Relaxed structures from a DFT study of interstitial Hf at the 30° Shockley partial in Si (Fd-3m)

They can include metastable forms and reference structures, such as a clean host or a free molecule. Learned potentials proposed many of the starting structures, and made any amorphous part.

The defect in the dipole's cell (HfSi576, charge +2), relaxed in r2SCAN:
577
Lattice="20.5541 -18.8822 0.9265 19.5229 18.8822 -0.7957 0 0 15.3992" pbc="T T T"
Si 12.009 8.989 -0.278
Si 27.565 9.83 -0.268
Si 11.99 6.62 -0.248
Si 25.377 6.678 -0.187
Si 25.36 9.026 -0.189
Si 14.243 9.788 -0.18
Si 21.013 2.744 -0.053
Si 16.546 3.533 -0.085
Si 23.219 3.536 -0.083
Si 16.498 5.889 -0.146
Si 23.168 5.888 -0.131
Si 18.723 6.668 -0.122
Si 18.708 9.024 -0.131
Si 20.93 9.809 -0.132
Si 14.283 12.152 -0.144
Si 20.942 12.165 -0.098
Si 16.519 12.943 -0.093
Si 23.159 12.955 -0.129
Si 23.193 15.309 -0.06
Si 16.61 15.299 0.008
Si 18.835 16.109 0.009
Si 12.377 -0.41 0.141
Si 14.548 0.389 0.068
Si 21.112 0.39 0.052
Si 25.762 -2.748 0.237
Si 12.418 -2.777 0.266
Si 28.089 -6.667 0.415
Si 10.287 -6.032 0.435
Si 10.281 -3.724 0.437
Si 30.325 -5.849 0.529
Si 30.338 -3.453 0.464
Si 8.047 -6.721 0.555
Si 5.877 -2.77 0.674
Si 32.603 -2.713 0.873
Si 5.952 -0.39 0.853
Si 3.789 0.413 0.946
Si 39.559 -0.404 1.075
Si 37.369 0.407 1.131
Si 4.065 2.767 1.167
Si 6.333 3.531 1.248
Si 32.825 -0.371 1.295
Si 6.376 5.895 1.324
Si 33.114 3.622 1.436
Si 33.136 5.959 1.479
Si 8.626 6.644 1.526
Si 30.908 2.88 1.633
Si 28.699 6.717 1.593
Si 28.689 9.057 1.622
Si 10.877 9.831 1.597
Si 9.184 -0.623 1.718
Si 10.948 2.691 1.686
Si 13.141 5.866 1.7
Si 26.503 5.901 1.719
Si 24.25 9.809 1.743
Si 24.346 2.747 1.836
Si 13.174 3.506 1.772
Si 26.544 3.546 1.758
Si 19.839 5.884 1.81
Si 15.369 6.66 1.77
Si 22.055 6.669 1.795
Si 15.366 9.02 1.756
Si 22.037 9.021 1.788
Si 17.595 9.803 1.796
Si 17.619 12.161 1.832
Si 24.253 12.156 1.775
Si 19.845 12.953 1.841
Si 28.834 -0.377 1.907
Si 24.473 0.394 1.918
Si 17.674 2.746 1.861
Si 19.89 3.53 1.861
Si 19.905 15.308 1.924
Si 22.124 16.111 1.897
Si 15.592 -0.4 2.041
Si 22.267 -0.399 1.964
Si 11.245 0.366 2.04
Si 17.796 0.394 1.999
Si 17.971 -16.107 2.101
Si 20.196 -15.313 2.083
Si 20.175 -3.533 2.107
Si 15.719 -2.753 2.126
Si 22.393 -2.75 2.107
Si 20.242 -12.956 2.153
Si 22.472 -12.175 2.171
Si 15.824 -12.149 2.206
Si 15.823 -9.801 2.23
Si 22.485 -9.816 2.199
Si 18.039 -9.021 2.194
Si 24.718 -9.039 2.248
Si 18.014 -6.669 2.18
Si 24.705 -6.677 2.224
Si 13.569 -5.903 2.243
Si 20.231 -5.887 2.169
Si 13.522 -3.55 2.191
Si 26.9 -3.528 2.209
Si 30.887 0.623 2.246
Si 11.387 -9.061 2.347
Si 26.937 -5.89 2.306
Si 9.168 -2.882 2.329
Si 29.122 -2.701 2.3
Si 29.201 -9.856 2.412
Si 11.374 -6.723 2.371
Si 31.452 -6.666 2.489
Si 6.942 -5.952 2.5
Si 6.96 -3.615 2.549
Si 33.701 -5.913 2.68
Si 7.257 0.367 2.701
Si 33.761 -3.55 2.766
Si 36.025 -2.771 2.838
Si 2.721 -0.403 2.865
Si 0.532 0.405 2.918
Si 36.297 -0.416 3.045
Si 34.136 0.394 3.132
Si 7.478 2.707 3.155
Si 34.204 2.774 3.307
Si 32.027 6.726 3.42
Si 9.748 3.432 3.542
Si 29.785 3.729 3.518
Si 9.752 5.823 3.485
Si 29.787 6.036 3.531
Si 11.987 6.646 3.591
Si 25.384 6.692 3.646
Si 11.991 9.03 3.552
Si 27.581 9.814 3.576
Si 14.318 2.73 3.734
Si 27.646 2.784 3.686
Si 16.496 5.881 3.708
Si 23.178 5.889 3.713
Si 18.721 6.664 3.731
Si 18.711 9.021 3.721
Si 25.365 9.037 3.653
Si 14.231 9.808 3.666
Si 20.933 9.808 3.719
Si 14.258 12.179 3.689
Si 23.171 12.954 3.721
Si 27.68 0.417 3.788
Si 21.019 2.746 3.791
Si 16.541 3.524 3.769
Si 23.225 3.535 3.757
Si 20.951 12.165 3.752
Si 16.499 12.951 3.757
Si 16.553 15.309 3.835
Si 23.222 15.311 3.79
Si 18.95 -0.393 3.913
Si 25.514 -0.393 3.893
Si 21.152 0.395 3.885
Si 18.794 16.11 3.856
Si 21.28 -16.11 4
Si 16.887 -15.305 4.046
Si 23.521 -15.318 4.026
Si 16.841 -3.537 4.048
Si 19.046 -2.746 4.017
Si 12.224 -0.429 4.049
Si 14.437 0.382 3.951
Si 23.576 -12.959 4.099
Si 16.92 -12.949 4.112
Si 19.14 -12.166 4.087
Si 19.145 -9.81 4.115
Si 21.369 -9.03 4.12
Si 21.347 -6.674 4.104
Si 16.902 -5.889 4.105
Si 23.572 -5.895 4.131
Si 23.515 -3.539 4.057
Si 12.413 -2.774 4.123
Si 25.735 -2.739 4.089
Si 25.818 -12.186 4.166
Si 12.509 -9.826 4.243
Si 25.842 -9.819 4.187
Si 14.714 -9.023 4.164
Si 14.692 -6.675 4.156
Si 28.082 -9.042 4.307
Si 28.087 -6.662 4.258
Si 10.244 -5.911 4.292
Si 10.223 -3.551 4.301
Si 30.333 -3.452 4.284
Si 8.046 -6.722 4.404
Si 30.324 -5.84 4.369
Si 5.923 -2.789 4.519
Si 6.134 -0.428 4.64
Si 32.611 -2.727 4.663
Si 3.928 0.396 4.749
Si 30.928 0.629 4.695
Si 32.97 -0.399 5.011
Si 39.502 -0.405 4.964
Si 37.312 0.404 5.021
Si 4.085 2.759 5.006
Si 6.348 3.521 5.081
Si 33.133 3.625 5.246
Si 6.385 5.89 5.165
Si 30.933 2.88 5.346
Si 33.143 5.962 5.321
Si 8.631 6.644 5.371
Si 10.87 9.841 5.45
Si 10.921 2.679 5.549
Si 13.128 5.864 5.541
Si 28.69 6.738 5.488
Si 28.687 9.072 5.498
Si 28.969 -0.327 5.64
Si 13.158 3.497 5.62
Si 26.514 3.593 5.587
Si 26.486 5.934 5.568
Si 15.36 6.658 5.616
Si 22.06 6.667 5.64
Si 15.359 9.023 5.597
Si 22.039 9.018 5.637
Si 17.592 9.803 5.642
Si 24.253 9.801 5.595
Si 24.252 12.149 5.631
Si 17.682 2.745 5.709
Si 24.331 2.759 5.691
Si 19.896 3.529 5.709
Si 19.845 5.882 5.658
Si 17.616 12.163 5.673
Si 19.845 12.953 5.684
Si 22.125 16.111 5.732
Si 15.63 -0.401 5.846
Si 22.232 -0.395 5.841
Si 17.825 0.394 5.821
Si 24.425 0.405 5.808
Si 19.897 15.309 5.757
Si 20.188 -15.312 5.939
Si 22.363 -2.747 5.948
Si 17.96 -16.109 5.955
Si 20.237 -12.955 6.006
Si 22.468 -12.169 6.023
Si 15.829 -12.146 6.049
Si 22.485 -9.81 6.05
Si 18.039 -9.02 6.045
Si 18.011 -6.669 6.034
Si 20.228 -5.888 6.021
Si 13.532 -3.553 6.041
Si 20.155 -3.535 5.955
Si 15.729 -2.753 5.969
Si 11.088 0.348 5.989
Si 15.823 -9.798 6.08
Si 24.72 -9.031 6.099
Si 24.709 -6.668 6.072
Si 13.576 -5.904 6.085
Si 26.943 -5.875 6.148
Si 26.899 -3.508 6.052
Si 29.129 -2.652 6.1
Si 11.388 -9.06 6.171
Si 11.379 -6.724 6.172
Si 29.199 -9.855 6.259
Si 31.431 -6.651 6.345
Si 9.145 -2.872 6.308
Si 6.938 -5.958 6.354
Si 6.946 -3.621 6.429
Si 33.684 -5.924 6.543
Si 33.752 -3.556 6.566
Si 36.008 -2.761 6.702
Si 2.783 -0.402 6.661
Si 0.592 0.404 6.727
Si 7.091 0.396 6.654
Si 36.178 -0.4 6.936
Si 9.141 -0.62 6.963
Si 33.973 0.427 6.992
Si 7.448 2.725 7.025
Si 34.162 2.796 7.158
Si 29.829 3.58 7.328
Si 9.745 5.827 7.337
Si 32.032 6.73 7.265
Si 9.732 3.44 7.397
Si 29.828 5.937 7.371
Si 11.985 6.639 7.436
Si 11.996 9.017 7.39
Si 27.566 9.829 7.431
Si 27.794 0.525 7.511
Si 27.625 2.845 7.501
Si 25.375 6.683 7.511
Si 25.361 9.029 7.512
Si 14.233 9.804 7.511
Si 14.266 12.175 7.539
Si 14.33 2.734 7.577
Si 21.012 2.745 7.646
Si 16.549 3.531 7.615
Si 23.217 3.539 7.613
Si 16.5 5.887 7.553
Si 23.168 5.89 7.568
Si 18.725 6.667 7.578
Si 18.71 9.023 7.568
Si 20.932 9.807 7.567
Si 20.943 12.163 7.601
Si 16.506 12.95 7.6
Si 23.161 12.952 7.57
Si 23.196 15.307 7.64
Si 25.613 -0.375 7.705
Si 16.562 15.308 7.683
Si 18.806 16.11 7.697
Si 21.294 -16.11 7.842
Si 12.378 -0.41 7.841
Si 18.908 -0.396 7.777
Si 14.55 0.388 7.767
Si 21.11 0.392 7.751
Si 16.869 -15.31 7.899
Si 23.534 -15.319 7.865
Si 23.582 -12.959 7.942
Si 19.134 -12.169 7.938
Si 16.836 -3.535 7.904
Si 23.485 -3.532 7.887
Si 19.042 -2.748 7.875
Si 25.696 -2.733 7.905
Si 16.91 -12.951 7.962
Si 25.826 -12.19 8.01
Si 19.144 -9.812 7.965
Si 25.843 -9.82 8.034
Si 14.709 -9.025 8.015
Si 21.369 -9.03 7.971
Si 14.682 -6.677 8.009
Si 21.35 -6.672 7.954
Si 16.893 -5.888 7.958
Si 23.576 -5.889 7.98
Si 12.422 -2.777 7.966
Si 12.495 -9.807 8.093
Si 28.079 -6.655 8.106
Si 10.289 -6.032 8.136
Si 10.284 -3.724 8.138
Si 30.27 -3.422 8.101
Si 28.085 -9.041 8.156
Si 30.314 -5.825 8.243
Si 8.049 -6.722 8.256
Si 5.879 -2.771 8.373
Si 32.627 -2.718 8.502
Si 5.953 -0.391 8.552
Si 3.789 0.413 8.645
Si 39.562 -0.405 8.772
Si 37.375 0.409 8.821
Si 4.066 2.767 8.866
Si 6.334 3.53 8.947
Si 32.863 -0.271 8.968
Si 6.376 5.894 9.023
Si 33.131 3.624 9.127
Si 33.136 5.966 9.174
Si 8.626 6.643 9.224
Si 30.895 2.979 9.314
Si 28.695 6.726 9.3
Si 28.688 9.064 9.329
Si 10.881 9.817 9.288
Si 9.185 -0.623 9.418
Si 10.949 2.693 9.383
Si 13.138 5.873 9.386
Si 26.496 5.915 9.426
Si 15.361 9.026 9.446
Si 24.252 9.805 9.448
Si 28.723 -0.276 9.495
Si 24.336 2.756 9.538
Si 13.173 3.512 9.464
Si 26.529 3.565 9.462
Si 19.841 5.883 9.511
Si 15.367 6.664 9.463
Si 22.056 6.668 9.496
Si 22.038 9.02 9.489
Si 17.592 9.807 9.491
Si 17.615 12.166 9.525
Si 24.255 12.153 9.477
Si 19.842 12.954 9.536
Si 24.462 0.403 9.619
Si 17.676 2.745 9.562
Si 19.892 3.529 9.563
Si 19.893 15.31 9.611
Si 22.117 16.11 9.588
Si 15.593 -0.399 9.741
Si 22.26 -0.395 9.666
Si 11.245 0.367 9.738
Si 17.798 0.393 9.701
Si 17.971 -16.105 9.795
Si 20.197 -15.313 9.781
Si 20.168 -3.533 9.81
Si 15.722 -2.752 9.828
Si 22.383 -2.747 9.81
Si 28.851 -2.59 9.803
Si 20.241 -12.957 9.852
Si 22.471 -12.176 9.87
Si 15.827 -12.149 9.903
Si 15.822 -9.8 9.929
Si 22.483 -9.817 9.899
Si 18.039 -9.021 9.893
Si 24.716 -9.043 9.948
Si 18.013 -6.669 9.88
Si 24.7 -6.681 9.926
Si 13.57 -5.902 9.943
Si 20.23 -5.887 9.87
Si 26.75 -3.554 9.881
Si 13.525 -3.55 9.893
Si 30.836 0.716 9.871
Si 11.387 -9.06 10.047
Si 26.939 -5.908 10.011
Si 9.169 -2.882 10.029
Si 29.2 -9.856 10.109
Si 11.375 -6.722 10.072
Si 31.453 -6.684 10.184
Si 6.943 -5.953 10.2
Si 6.961 -3.615 10.248
Si 33.692 -5.916 10.379
Si 7.257 0.367 10.4
Si 33.757 -3.544 10.496
Si 36.024 -2.751 10.542
Hf 31.145 -1.878 10.56
Si 2.72 -0.404 10.563
Si 0.53 0.405 10.617
Si 36.315 -0.402 10.745
Si 34.157 0.408 10.849
Si 7.477 2.707 10.854
Si 34.206 2.792 11.015
Si 32.028 6.723 11.122
Si 9.747 3.431 11.24
Si 29.769 3.733 11.232
Si 9.753 5.822 11.183
Si 29.785 6.043 11.239
Si 11.998 9.017 11.248
Si 11.99 6.638 11.285
Si 27.58 9.816 11.282
Si 14.316 2.734 11.431
Si 27.632 2.787 11.389
Si 16.494 5.883 11.404
Si 23.178 5.888 11.418
Si 18.719 6.665 11.428
Si 25.386 6.684 11.363
Si 18.708 9.022 11.417
Si 25.366 9.033 11.362
Si 14.233 9.807 11.359
Si 20.931 9.809 11.417
Si 14.265 12.179 11.392
Si 20.949 12.166 11.448
Si 23.169 12.954 11.418
Si 27.678 0.42 11.489
Si 21.02 2.746 11.496
Si 16.541 3.525 11.467
Si 23.226 3.535 11.466
Si 16.504 12.951 11.453
Si 16.558 15.309 11.542
Si 23.217 15.311 11.484
Si 18.796 16.111 11.548
Si 18.95 -0.393 11.616
Si 25.508 -0.388 11.59
Si 14.436 0.385 11.649
Si 21.154 0.393 11.591
Si 21.279 -16.111 11.699
Si 16.897 -15.305 11.746
Si 23.521 -15.319 11.725
Si 19.05 -2.747 11.725
Si 12.223 -0.428 11.748
Si 23.575 -12.961 11.799
Si 16.919 -12.948 11.812
Si 19.141 -12.167 11.787
Si 19.144 -9.811 11.816
Si 21.369 -9.031 11.821
Si 21.345 -6.674 11.804
Si 16.901 -5.889 11.806
Si 23.571 -5.895 11.835
Si 16.844 -3.537 11.752
Si 23.502 -3.539 11.764
Si 12.413 -2.773 11.824
Si 25.717 -2.735 11.813
Si 25.818 -12.191 11.866
Si 12.509 -9.827 11.943
Si 25.84 -9.825 11.888
Si 14.714 -9.025 11.865
Si 14.691 -6.676 11.856
Si 28.084 -9.058 12.01
Si 28.088 -6.68 11.976
Si 10.244 -5.911 11.993
Si 10.223 -3.551 12.001
Si 8.045 -6.721 12.107
Si 30.375 -6.016 12.143
Si 30.524 -3.704 12.241
Si 5.919 -2.789 12.215
Si 6.132 -0.428 12.338
Si 3.926 0.394 12.448
Si 30.94 0.571 12.387
Si 32.791 -2.802 12.546
Si 33.026 -0.409 12.75
Si 39.501 -0.404 12.664
Si 37.311 0.406 12.738
Si 4.084 2.757 12.706
Si 6.347 3.517 12.781
Si 6.384 5.884 12.865
Si 30.938 2.864 13.035
Si 33.138 3.616 12.96
Si 33.135 5.958 13.025
Si 8.63 6.634 13.072
Si 10.92 2.68 13.249
Si 13.128 5.863 13.243
Si 28.691 6.73 13.202
Si 28.686 9.067 13.202
Si 10.895 9.774 13.177
Si 28.967 -0.392 13.327
Si 13.157 3.497 13.319
Si 26.53 3.556 13.321
Si 26.494 5.908 13.283
Si 15.36 6.658 13.313
Si 22.058 6.668 13.342
Si 15.359 9.021 13.295
Si 22.036 9.02 13.337
Si 17.592 9.803 13.339
Si 24.25 9.803 13.297
Si 24.249 12.151 13.331
Si 17.68 2.747 13.408
Si 24.335 2.751 13.398
Si 19.895 3.53 13.41
Si 19.842 5.884 13.358
Si 17.619 12.161 13.373
Si 19.846 12.953 13.382
Si 22.126 16.112 13.427
Si 15.628 -0.4 13.546
Si 22.24 -0.399 13.546
Si 17.823 0.395 13.522
Si 24.436 0.398 13.519
Si 19.9 15.31 13.454
Si 20.189 -15.312 13.639
Si 17.961 -16.107 13.661
Si 20.237 -12.955 13.706
Si 22.467 -12.171 13.723
Si 22.485 -9.812 13.75
Si 18.037 -9.024 13.745
Si 18.01 -6.671 13.734
Si 20.227 -5.889 13.723
Si 13.531 -3.554 13.741
Si 20.164 -3.535 13.664
Si 26.924 -3.526 13.748
Si 15.727 -2.753 13.669
Si 22.378 -2.751 13.67
Si 11.087 0.349 13.688
Si 15.827 -12.153 13.751
Si 15.821 -9.803 13.78
Si 24.72 -9.036 13.8
Si 24.708 -6.673 13.774
Si 13.575 -5.905 13.785
Si 29.174 -2.718 13.849
Si 11.387 -9.063 13.873
Si 11.378 -6.727 13.872
Si 26.945 -5.89 13.86
Si 29.204 -9.868 13.967
Si 9.141 -2.872 14.007
Si 31.481 -6.749 14.101
Si 6.936 -5.956 14.055
Si 6.942 -3.619 14.127
Si 33.716 -5.944 14.258
Si 36.071 -2.768 14.435
Si 2.781 -0.402 14.36
Si 0.59 0.403 14.429
Si 7.089 0.395 14.353
Si 33.855 -3.585 14.456
Si 36.164 -0.397 14.647
Si 9.14 -0.62 14.662
Si 7.447 2.723 14.725
Si 33.96 0.442 14.777
Si 34.168 2.8 14.876
Si 9.745 5.822 15.041
Si 32.028 6.722 14.971
Si 9.731 3.436 15.098
Si 29.85 3.531 15.057
Si 29.834 5.901 15.068
Si 27.658 2.758 15.226
Si 27.848 0.409 15.292
Si 14.328 2.735 15.278
Si 25.632 -0.4 15.409
Si 21.293 -16.111 15.543
Si 18.909 -0.396 15.477
Si 16.872 -15.307 15.603
Si 23.533 -15.321 15.565
Si 23.581 -12.962 15.642
Si 19.135 -12.168 15.639
Si 16.835 -3.536 15.604
Si 23.531 -3.536 15.603
Si 19.042 -2.748 15.577
Si 16.912 -12.95 15.665
Si 25.824 -12.194 15.71
Si 19.145 -9.811 15.666
Si 25.844 -9.825 15.735
Si 14.707 -9.03 15.715
Si 21.37 -9.029 15.671
Si 14.68 -6.68 15.708
Si 21.351 -6.672 15.653
Si 16.891 -5.889 15.657
Si 23.578 -5.893 15.682
Si 12.493 -9.813 15.793
Si 28.084 -9.048 15.857
